First-principles data

We ran r²SCAN on a Ga atom (neighbours O at 1.79, 1.87, 1.89 and 2.01 Å; nearest metal Zn at 2.77 Å; 2.5 Å from the defect) at an O vacancy (charge +2; the missing O was bonded to 3 Ga; nearest metals Ga at 2.5 Å, Ga at 2.7 Å, Ga at 3.3 Å, Zn at 3.3 Å and Zn at 3.4 Å) in amorphous InGaZnO_x (In/Ga/Zn molar ratio 1/2/1) (remark: not checked against measurements; a learned potential made the glass; includes a lasting rearrangement of the glass; without the cell's charged background, about 0.2 eV higher per unit of positive charge; with the core hole its sign may differ) and found that its initial-state Ga 1s binding-energy shift (relative to its element's mean in the defect-free film) is 1.01 eV and its initial-state Ga 1s binding-energy shift (relative to the same atom without the defect) is 0.70 eV. When TiPdGe (P6̄2m) (cell and coordinates from the r²SCAN meta-GGA) is calculated with HSE06 + Boltzmann transport with a constant mean free path (remark: not checked against measurements), the transverse orbital magnetoresistance Δρ/ρ (averaged over three axes, with field times mean free path at 100 T nm) is 2.2 %, the transverse orbital magnetoresistance Δρ/ρ (averaged over three axes, with field times mean free path at 1000 T nm) is 85 %, the longitudinal orbital magnetoresistance Δρ/ρ (averaged over three axes, with field times mean free path at 100 T nm) is 0.77 % and the longitudinal orbital magnetoresistance Δρ/ρ (averaged over three axes, with field times mean free path at 1000 T nm) is 10 %. When the F–vacancy complex in Ti (P6₃/mmc) (relative to the vacancy-free host, F adjacent to 5 Ti, HF as F source and H₂ as by-product) is calculated with RPBE on rescaled r2SCAN geometries (remark: not checked against measurements), the solution energy (without zero-point energy) is 1.02 eV and the solution energy (with zero-point energy from r2SCAN) is 0.97 eV. When La-doped wurtzite AlN with La on 8.33% of cation sites ((0001)-oriented film at +3% biaxial strain, single Al₄₄La₄N₄₈ special quasirandom structure, monodomain) is calculated with r2SCAN+rVV10, the clamped-ion piezoelectric constant e33 is -0.37 C/m², the internal-strain part of the piezoelectric constant e33 is 2.54 C/m² and the clamped-ion elastic constant C33 is 386 GPa. When Mo in place of one Al atom in the top plane of the Al-terminated Al3Ta(110) surface is calculated with r2SCAN+rVV10 on rescaled rev-vdW-DF2 geometries (remark: the same calculation in rev-vdW-DF2 missed its lab check on pure metals), the substitution energy (Mo taken from solid Mo, Al returned to solid Al) is 2.28 eV and the segregation energy (from the like site 5.3 Å deep, negative if this site is favored) is 0.48 eV. We ran r²SCAN on the jump of one solute Ag atom into a neighboring Ir vacancy in Ir (Fm-3m) (2.72 Å jump with fractional vector 0, 0.5, 0.5) (remark: not checked against measurements) and found that its energy barrier is 1.03 eV. When Be on Ga's site next to O on N's site in wurtzite GaN (P63mc) (charge 0, C3v symmetry, local vibrational mode: the 2nd highest of 4, 2-fold degenerate, in a phonon gap) is calculated with r²SCAN (remark: its lab check passed, but had no case like this), the harmonic wavenumber is 504 cm-1 and the harmonic wavenumber (¹⁸O in place of ¹⁶O at the defect's O) is 485 cm-1. We ran r2SCAN+rVV10 on the etch step (*CH2)2(*O)SiF + HCl(g) → (*CH2)2SiClF + *OH (HCl breaking the Si-O back bond; CH2 in place of two of the site's O neighbours) on α-cristobalite SiO2(101) with 4.9 single silanols per nm² (1.63 nm² cell) (remark: the saddle covers only a later part of the step; the saddle covers only part of the step; so low a frequency is only rough) and found that its lower bound on the transition state's imaginary frequency is 60 cm-1. We ran r²SCAN on a Ga atom (bonded to 4 O; to 5 O without the defect; 2.28 Å from the defect) at an O vacancy holding two H (charge 0; as two H on metals; the missing O was bonded to 2 In, 1 Ga and 1 Zn; nearest metals In at 2.1 Å, In at 2.1 Å, Ga at 2.3 Å, Zn at 2.8 Å and Ga at 3.3 Å) in amorphous InGaZnO_x (In/Ga/Zn molar ratio 3/1/2) (remark: not checked against measurements; a learned potential made the glass; includes a lasting rearrangement of the glass; with the core hole its sign may differ) and found that its initial-state Ga 1s binding-energy shift (relative to its element's mean in the defect-free film) is 0.17 eV and its initial-state Ga 1s binding-energy shift (relative to the same atom without the defect) is 0.05 eV. We ran r2SCAN+rVV10 on rescaled r2SCAN geometries on O trapped at a vacancy of Ti in Ti5Si3 (P63/mcm) (the lowest of the inequivalent Ti sites, O next to 5 Ti, including the vacancy's formation, O taken from O2 gas, removed Ti referred to the pure element) (remark: not checked against measurements; a site further from the vacancy may bind it more) and found that its solution energy (without zero-point energy) is -2.27 eV and its solution energy (with zero-point energy from r2SCAN) is -2.24 eV. We ran r2SCAN-D4//ωB97X-D3(BJ) on the gas-phase dissociative ionization e⁻ + PMe2(NCO) → PMe(NCO) + CH3⁺ + 2 e⁻ (remark: not checked against measurements) and found that its thermochemical threshold energy at 0 K is 12.88 eV. When gaseous AuBr (name: gold monobromide) is calculated with ωB97X-D3(BJ), the zero-point energy is 0.016 eV and the harmonic wavenumber is 262 cm-1. We ran LAK on r2SCAN geometries on a Ga atom (bonded to 4 O; 3.70 Å from the defect) at interstitial H (charge -1; as H on metal; nearest metals In at 1.9 Å, In at 1.9 Å, Ga at 2.8 Å, Ga at 2.8 Å and Zn at 3.2 Å) in InGaZnO₄ in the amorphous phase (remark: such values missed their lab check; a learned potential made the glass; usually not the lowest form at this charge; includes a lasting rearrangement of the glass) and found that its quadrupole coupling C_Q of ⁷¹Ga is 10.4 MHz. We ran r²SCAN on substitutional Cl on the Al site at the Σ3 (112)[11̄0] symmetric tilt grain boundary of CsCl-type NiAl (one Al atom replaced by solute per 0.80 nm² of GB, 3.6 Å from the boundary plane) (remark: not checked against measurements) and found that its segregation energy from a substitutional site in bulk NiAl (negative if bound) is -0.03 eV. When the AlH₂⁺ + NH₂⁻ channel in the electron-impact ion-pair dissociation of gas-phase AlH₂(NH₂) is calculated with B2GP-PLYP-D3(BJ)//ωB97X-D3(BJ) (remark: not checked against measurements), the thermochemical threshold energy at 0 K is 11.04 eV. We ran HISS on an O vacancy with added 2 H near the interface of amorphous Al2O3 on amorphous SiO2 (0.6 Å into the amorphous Al2O3 from interface 1) (remark: one site in one model; shallow levels aren't counted; the passivant doesn't stay bonded at the defect; includes a wider rearrangement of the stack; its depth differs with its charge) and found that its stable charge with the Fermi level at the VBM of amorphous Al2O3 is 4 e and its stable charge with the Fermi level at the CBM of amorphous Al2O3 is 0.00 e.